DFT results

RPBE predicts that grain-boundary diffusion of Cl in the fcc Cu Σ5 (001) twist boundary (remark: the same calculation in r2SCAN missed its lab check) has a migration barrier of the pair of substitutional Cl and a vacancy on Cu sites (along [310]) of 0.80 eV and a migration barrier of the pair of substitutional Cl and a vacancy on Cu sites (along [-130]) of 0.80 eV. r2SCAN predicts that Cl diffusion along the coincidence interface of Cu(111) with C-terminated 3C-SiC(-1-1-1) (coincidence-site match of 13:9 surface cells, θ = 13.9°, SiC strain -1.4%, -1.4%) (remark: this method missed its lab check; an idealized interface) has a migration barrier of the pair of substitutional Cl and a vacancy on Cu sites (along [-101]) of 1.75 eV and a migration barrier of the pair of substitutional Cl and a vacancy on Cu sites (along [1-21]) of 1.75 eV.